DFT results

Sc2Pd5Al (space group Pbam, no. 55) by TM → density of states within about 0.4 eV of the Fermi energy 0.532 states/eV per atom
ilmenite-type MgSiO3, substitutional bromine impurity at the oxygen site (BrO), doped with 2.38% bromine by PBEsol (remark: doubtful: the cell isn't fully relaxed) → M_tot per cell 1 μ_B, largest on-site spin moment 0.174 μ_B
SnPtO4 (space group P2/m), neutral Sn vacancy, 24-atom cell, from the pure elements by SevenNet-0 (machine-learned potential) (remark: doubtful) → energy of formation 7.69 eV
Ag2FeSnSe4 (space group Pmn21, no. 31), substitutional lead impurity at the tin site (PbSn), substituted fraction x = 1/4 by PBEsol → M_tot per cell 0.055 μ_B, largest on-site spin moment 3.084 μ_B
MgCd3Hg4Se8 (space group C2, no. 5) by r2SCAN → electron effective mass 0.31 mₑ
SrYCr2O8 (space group I-4m2), Mn substituting for Cr (site 2 of 2), 1 in 6 by HSE06 → M_tot per cell 4 μ_B, largest on-site spin moment 1.660 μ_B
IrIn5 (space group I4/mcm, no. 140), neutral indium vacancy (VIn) (9-fold site), Ir-rich limit, 24-atom supercell by r2SCAN (remark: doubtful) → energy of formation 0.03 eV
SrWO4 (space group P2/c, no. 13), (010)-oriented surface, 11.6 Å thin film by r2SCAN (remark: doubtful: it includes the strain energy of another functional's geometry) → surface energy 0.52 J/m^2
Nb3Si2 (space group P4/mbm, no. 127), substitutional zinc impurity at the niobium site (ZnNb) (6-fold site), substituted fraction x = 1/18 by r2SCAN → substitution energy 2.58 eV
Cd3SSeTe (space group Cc, no. 9) by HSE06 → theoretical minimum direct energy gap 1.525 eV, directional harmonic mean hole mass ⟨1/mh*⟩⁻¹ 0.351 mₑ
Ta3Nb3Mo2 (space group R-3m) by r2SCAN → polycrystalline shear wave velocity 1.773 km s⁻¹, θD from elastic constants 231.4 K
Sc3IrO7 (space group C2221, no. 20), neutral oxygen vacancy (VO) (site 4 of 5), relative to the pure elements, supercell of 44 atoms by MACE-MPA-0 (machine-learned potential) (remark: not the ground state) → energy of formation 2.09 eV
V2AlF9 (space group P-3m1, no. 164) by WC → largest on-site spin moment 1.835 μ_B
ZrTaW2C4 (space group P21/m, no. 11), (010)-oriented surface, 7.8 Å thin film by HSE06 → theoretical electronic band gap 0.00 eV
In3GaAs2Sb2 (space group Pmm2), Bi substituting for Sb, 1 in 8 by HSE06 → theoretical gap between the highest occupied and lowest unoccupied levels 0.000 eV
LiAlO2 (space group I41/amd) by LDA → theoretical electronic band gap 6.14 eV
ZnTe (space group P42/mnm), (100) surface, 11.1 Å film by LDA (remark: doubtful: it includes the strain energy of another functional's geometry) → surface energy 0.27 J/m^2 [experiment: ZnTe (F-43m): surface energy = 0.56 J/m² ((110) face, fracture energy, fracture experiments)]
Hf2PdSi2 (space group Immm, no. 71), (100)-oriented surface, 5.7 Å thin film by LDA (remark: doubtful: it includes the strain energy of another functional's geometry) → surface energy 2.55 J/m^2
TiGa2F8 (space group C2/m, no. 12), substitutional lead impurity at the gallium site (PbGa), substituted fraction x = 1/6 by PBEsol → theoretical widest band gap in the vicinity of the Fermi level 2.286 eV, theoretical gap between the highest occupied and lowest unoccupied levels 0.000 eV
scheelite-type YVO4 (space group I41/a), Ni substituting for V, 25% Ni by HSE06 → length of lattice vector a 5.033 angstrom, c-axis lattice parameter 11.26 angstrom
In4GaP3Sb2 (space group I-4m2), neutral P vacancy (next to 2 Ga and 2 In), 30-atom cell, from the pure elements by PBEsol → energy of formation 2.39 eV
La2CuSi (space group R3m, no. 160), neutral oxygen interstitial (O_i), supercell size: 32 atoms by HISS → density of states within about 0.4 eV of the Fermi energy 0.514 states/eV per atom
TiMo3S2Se6 (space group P3m1), neutral S vacancy (site 2 of 2), 48-atom cell by GFN1-xTB (tight binding) (remark: doubtful: it relaxed to a cell whose proportions differ from the given one's by over 8%) → density of states within about 0.4 eV of the Fermi energy 0.379 states/eV per atom
FePt2Au (space group R-3m, no. 166) by PBEsol → incompressibility 223 GPa